{"compound": "AgPd2AuSn2", "space_group": "P-3m1", "system": "(10-10) surface, 12.1 Å film", "method": "PBEsol", "remark": "doubtful: the cells may differ in a second way, such as a distortion that only some of them made, so their differences needn't come from the stated change", "density of states within about 0.2 eV of the Fermi energy [states/eV per atom]": 0.404}
{"compound": "WSSe", "space_group": "#8", "system": "atomically thin sheet, 1 layer", "method": "optB88-vdW", "remark": "doubtful: it includes the strain energy of another functional's geometry", "formation enthalpy [eV atom⁻¹]": -0.66}
{"compound": "IrSn2(110) surface", "space_group": "#225", "system": "4.5 Å film", "method": "PBEsol", "average nearest-neighbor distance [Å]": 2.666, "film thickness (nucleus to nucleus) [Å]": 2.267, "minimum interatomic distance [Å]": 2.666}
{"compound": "Ga2PSb", "space_group": "#156", "method": "SevenNet-0 (machine-learned potential)", "mean atomic volume [A^3/atom]": 24.9}
{"compound": "BiSb3Se2Te4(010) surface", "space_group": "#8", "system": "6.3 Å film", "method": "LDA", "theoretical minimum direct band gap [eV]": 0.588}
{"compound": "Pt4SSe7", "space_group": "Pm", "system": "sheet, 1 layer", "method": "rev-vdW-DF2", "formation enthalpy [eV atom⁻¹]": -0.29}
{"compound": "InAlN2(100) surface", "space_group": "#33", "system": "11.5 Å film", "method": "PBE", "CBM depth below vacuum [eV]": 4.32}
{"compound": "K", "space_group": "Im-3m", "system": "(111) surface, 10.5 Å film", "method": "PBEsol", "remark": "doubtful", "density of states within about 0.2 eV of the Fermi energy [states/eV per atom]": 0.959}
{"compound": "WRu2IrO8", "space_group": "#65", "method": "PBE", "density of states within about 0.4 eV of the Fermi energy [states/eV per atom]": 0.611}
{"compound": "CuPd5P2As2", "space_group": "#42", "method": "PET-OMAD-S (machine-learned potential)", "mean atomic volume [A^3/atom]": 17.4}
{"compound": "Sn4S5Se2Te", "space_group": "#8", "system": "V_S (q = 0) defect (site 4 of 4), 24-atom cell, from the pure elements", "method": "PBE+D3(BJ)", "remark": "doubtful: it includes the strain energy of another functional's geometry", "E_form [eV]": 1.48}
{"compound": "Li3In(110) surface", "space_group": "#225", "system": "7.0 Å film", "method": "PBE", "surface energy γ [J/m^2]": 0.63}
{"compound": "CsPbBrCl2 perovskite", "space_group": "#123", "method": "PBE", "remark": "doubtful: it includes the strain energy of another functional's geometry", "formation energy referenced to the Pm-3m phases of CsPbCl3 and CsPbBr3 [meV/atom]": 1.682}
{"compound": "TiTaAl4", "space_group": "#74", "system": "Ti_Ta (q = 0) defect, 24-atom cell", "method": "PBE", "density of states within about 0.4 eV of the Fermi energy [states/eV per atom]": 0.470}
{"compound": "Na2ReI3Br3", "system": "atomically thin sheet", "method": "PBEsol", "maximum local spin moment [μ_B]": 2.147}
{"compound": "TaNb2N3", "space_group": "#189", "method": "PBE", "formation enthalpy [eV atom⁻¹]": -1.12}
{"compound": "pyrite-type palladium difluoride(001) surface", "system": "10.5 Å film", "method": "r2SCAN", "remark": "doubtful: it includes the strain energy of another functional's geometry", "surface energy γ [J/m^2]": -0.43}
{"compound": "1T-niobium(IV) sulfide", "space_group": "#164", "system": "under +1% of biaxial strain in the (0001) plane", "method": "r2SCAN+rVV10", "density of states within about 0.4 eV of the Fermi energy [states/eV per atom]": 0.497}
{"compound": "Hg2GeO4", "space_group": "#70", "system": "atomically thin sheet, 1 layer", "method": "PBE+D3(BJ)", "CBM depth below vacuum [eV]": 4.39}
{"compound": "CaHfAg2Sn4", "space_group": "#123", "system": "V_Ag (q = 0) defect (next to 4 Ca and 8 Sn), 32-atom cell, from the pure elements", "method": "LDA", "remark": "doubtful: it includes the strain energy of another functional's geometry", "E_form [eV]": 0.31}
{"compound": "V2TaNbS8", "space_group": "#71", "method": "r2SCAN", "remark": "doubtful: it includes the strain energy of another functional's geometry", "formation energy referenced to the Cmmm phases of VNbS4 and VTaS4 [meV/atom]": 16.16}
{"compound": "2H-LiNbS2(11-20) surface", "system": "8.4 Å film", "method": "HSE06@PBE", "theoretical band-gap energy [eV]": 0.51}
{"compound": "Al5InN6(010) surface", "space_group": "#12", "system": "8.9 Å film", "method": "r2SCAN", "theoretical band-gap energy [eV]": 0.59}
{"compound": "GaAl2As3(11-20) surface", "space_group": "#156", "system": "4.0 Å film", "method": "PBEsol", "E_vac − E_VBM [eV]": 5.52}